Computed values

1. ScInN2 (P-4m2), +0.75% uniaxial strain along [001]: DFT (r2SCAN) average lateral strain -0.286 %